Computed values

| Crystal | Space group | System | Functional | Calculated bandgap [eV] |
|---|---|---|---|---|
| Hf2ZrS2Se4 | Cm | at 2 GPa | PBE+D3(BJ) | 0.15 |